Simulation summary

gas-phase electron-impact dissociative ionization e + HfCl4(AsH3) → HfCl3(AsH3)⁺ + Cl + 2e by B2GP-PLYP-D3(BJ)//ωB97X-D3(BJ) (remark: not checked against measurements) => E_th (thermochemical, 0 K) 11.22 eV
slab model of the tetragonal Hf0.5Zr0.5O2 (101) surface (P42/nmc, free-standing, 6 cation layers), orientation given in the axes of a 3.6 × 3.6 × 5.2 Å cell, Hf planes alternating with Zr planes, 2 H2O per surface, in-plane cell area 45 Å² by r2SCAN+rVV10 (remark: not checked against measurements; sensitive to the arrangement of H) => magnitude of the vacuum-level step across the film 0.16 eV, ΔIP vs. bare film (bulk VBM reference, mean of both surfaces) -0.53 eV
w-aluminium nitride, phosphorus replacing nitrogen (P_N), charge +1, spin 1/2, about C3v symmetry, nucleus: P with 4 Al at 2.22 to 2.42 Å, part of the defect and with the most spin by PBEsol on HSE06 geometries (remark: the isotropic part lacks core polarization; in a test radical the isotropic part was over 25% off the all-electron value) => A_iso(³¹P) 77.2 MHz, ³¹P anisotropic hyperfine coupling constant b (A∥ = a + 2b) 176 MHz
Al-doped Σ3 (112)[1-10] symmetric tilt grain boundary of fcc Cu, substitutional solute on the Cu site, 1.6 atoms nm⁻² by r²SCAN => smallest distance between an aluminum atom and any copper atom 2.53 Å, Bader partial charge on the Al solute 1.62 e, expansion normal to the boundary relative to the clean boundary 0.02 Å
aqueous conversion of [CrF2(OH)2(H2O)2]⁻ (octahedral, quartet) to [CrF2(OH)2(H2O)]⁻ (square pyramidal, quartet), equation balanced using liquid H2O by LC-ωPBE-D3(BJ)/SMD//B3LYP-D4 with no outer waters (remark: not checked against measurements) => standard Gibbs free energy change at 25 °C 23.1 kJ/mol
4H-carborundum, phosphorus replacing silicon paired with an oxygen interstitial defect (P_Si–O_i), 4H polytype, charge 0, spin 1/2, on the hexagonal site of Si, about Cs symmetry, nucleus: P with 1 O at 1.59 Å and 3 C at 1.81 to 1.83 Å, part of the defect and with the most spin by r2SCAN on HSE06 geometries (remark: this charge is never the stable one) => net spin within the atom's Voronoi cell 0.303 electrons
ethylenediamine-assisted hydrolysis of the Si–Si bond in the silicon cluster model Si(SiH3)F2-SiH3 in aqueous solution, plus 3 explicit H2O, etchant conc. 1 M, proceeding associatively by PBE0-D3(BJ)/SMD//B3LYP-D4 (remark: this method missed its lab check) => relative Gibbs energy of the pre-reactive complex (25 °C, separated reactants as zero) 24.5 kJ/mol, Gibbs energy of activation for TS1 measured from the separated reactants (Si-O formation and H transfer, 25 °C) 25.0 kJ/mol, G(first intermediate, adduct) − G(separated reactants) at 25 °C -30.8 kJ/mol, Gibbs energy ΔG of the 2nd intermediate (addition complex) relative to the infinitely separated reactants at 25 °C -11.8 kJ/mol, Gibbs energy of the third transition state relative to the separated reactants (Si-Si breaks, 25 °C) 3.2 kJ/mol, Gibbs free energy of intermediate 3 (bond cleaved, new group on the central atom) relative to the separated reactants at 25 °C -14.2 kJ/mol
gaseous hexafluoroacetylacetone (enol) (Hhfac), F atom (bonded to C; F-C 1.35 Å; one of 3 alike), isolated molecule by r2SCAN ΔSCF on r2SCAN+rVV10 geometries => F 1s core ionization energy (vacuum-level reference, calibrated using one measured peak) 694.42 eV, F 1s binding energy shift relative to F bonded to H in gas-phase HF 0.11 eV, F 1s BE shift, initial-state part (reference: F bonded to H in gas-phase HF) 1.73 eV, F 1s BE shift due to final-state effects, referenced to F bound to H in HF vapor -1.62 eV
diamond cubic elemental silicon in #227, iron interstitial defect paired with a hydrogen interstitial defect (Fe_i–H_i), charge +2, spin 3/2, about Cs symmetry, nucleus: Si with 4 Si at 2.35 to 2.39 Å and 1 Fe at 2.81 Å, 2.81 Å from the atom with the most spin by DD-PBE0 on HSE06 geometries (remark: the isotropic part lacks core polarization) => isotropic ²⁹Si hyperfine parameter A_iso -4.39 MHz, anisotropic ²⁹Si hyperfine constant b (A∥ = a + 2b) 0.73 MHz
gaseous (ethyldimethylamine)trihydridoaluminium (AlH3(NEtMe2)), C atom (bonded to 3 H and C), isolated molecule by HSE06 ΔSCF on r2SCAN+rVV10 geometries (remark: its lab check passed, but lacked some of these elements) => C 1s core ionization energy (vacuum-level reference, calibrated using one measured peak) 290.98 eV, C 1s XPS peak shift in binding energy, referenced to C with 4 bonded H neighbours in CH4 vapour 0.14 eV
reactant complex for gas-phase abstraction from SiH2Cl2 by atomic oxygen to give SiHCl2 and OH, spin triplet by ωB97M-V//ωB97X-D3(BJ) (remark: not checked against measurements) => H − H(separated reactants) at 298 K -6.3 kJ/mol
splitting of chemisorbed Al(CH3)Br2 into adsorbed Al(CH3)Br and a bromine adatom on Al-terminated Al3Ti(110) by optB88-vdW//rev-vdW-DF2 (remark: this method puts whole depositions too far uphill) => reaction energy E_rxn, non-interacting separate adsorbates 0.14 eV
amorphous oxide of In and Ga in the atomic ratio 1:1, O atom (bonded to 1 In and 2 Ga; 2.68 Å from the defect) at interstitial H (charge -1; as a hydroxyl; nearest metals Ga at 2.4 Å, In at 2.6 Å, Ga at 2.9 Å, Ga at 3.0 Å and Ga at 3.1 Å) by r²SCAN (remark: not checked against measurements; a learned potential made the glass; metals trap two of the electrons, and in HSE06 such forms are almost never as stable as charge +1; includes a lasting rearrangement of the glass; without the cell's charged background, about 0.2 eV higher per unit of positive charge; with the core hole its sign may differ) => initial-state O 1s core-level shift (CLS) from the mean O binding energy in the defect-free film 0.20 eV, O 1s binding energy shift in the initial-state approximation, relative to the same atom without the defect -0.25 eV
the gas-phase dissociation SiOClBr → SiOCl + Br by B2GP-PLYP-D3(BJ)//ωB97X-D3(BJ) (remark: not checked against measurements) => energy required to break the bond at T = 0 K 3.56 eV
wurtzite zinc monoxide, molybdenum replacing zinc (Mo_Zn), charge +4, atom: O with 1 Mo at 1.81 Å and 2 Zn at 2.17 Å, 1.8 Å from the defect by r²SCAN => O Bader charge q (ground state) -1.08 e, Bader charge difference Δq of O (defective minus pristine crystal) 0.19 e
elementary step CH2OH* → HCHO* + H* on the Ni-terminated (100) surface of δ-Ni2Si (axes b < a < c) by harmonic transition-state theory on optB88-vdW//rev-vdW-DF2 (remark: the same calculation in rev-vdW-DF2 missed its lab check on barriers) => log10(k_f/s⁻¹) at 200 °C 6.7, log10(k_f/s⁻¹) at 300 °C 7.8, log10(k_f/s⁻¹) at 400 °C 8.6, log10 of the backward rate constant in site⁻¹ s⁻¹ at 300 °C and unit coverages 5.5